{"compound": "Si", "system": "nearest-neighbor C_Si–Cᵢ pair, charge -1, spin 1/2, about C2v symmetry, nucleus: Si with 4 Si at 2.34 to 2.36 Å, 5.49 Å from the atom with the most spin, mean of 4 alike", "method": "r2SCAN on HSE06 geometries", "net spin on the atom (in its Voronoi cell) [electrons]": 0.009}
{"compound": "ferroelectric orthorhombic HfO₂", "system": "Hᵢ defect, charge 0, spin 1/2, about C1 symmetry, nucleus: Hf with 7 O at 2.03 to 2.27 Å, 4.66 Å from the atom with the most spin", "method": "PBEsol on HSE06 geometries", "remark": "this charge is never the stable one; the electron may be partly the host's own", "net spin on the atom (in its Voronoi cell) [electrons]": 0.007}
{"compound": "β-Si₃N₄", "system": "Mn_Si defect, charge -2, spin 5/2, about Cs symmetry, nucleus: Si with 4 N at 1.64 to 1.75 Å, 3.1 Å from the atom with the most spin", "method": "DFT-HSE06", "net spin on the atom (in its Voronoi cell) [electrons]": 0.013, "net s spin on the atom (in its PAW sphere) [electrons]": 0.001, "net p spin on the atom (in its PAW sphere) [electrons]": 0.004, "net d spin on the atom (in its PAW sphere) [electrons]": 0.004}
{"compound": "4H-SiC", "space_group": "P6₃mc, #186", "system": "Fe_Si defect, 4H polytype, charge -2, spin 2, on the hexagonal site of Si, about Cs symmetry, nucleus: Fe with 4 C at 2.04 to 2.05 Å, part of the defect and with the most spin", "method": "DFT-HSE06", "remark": "sensitive to the k-mesh", "net spin on the atom (in its Voronoi cell) [electrons]": 3.482, "net s spin on the atom (in its PAW sphere) [electrons]": 0.024, "net p spin on the atom (in its PAW sphere) [electrons]": 0.095, "net d spin on the atom (in its PAW sphere) [electrons]": 3.214}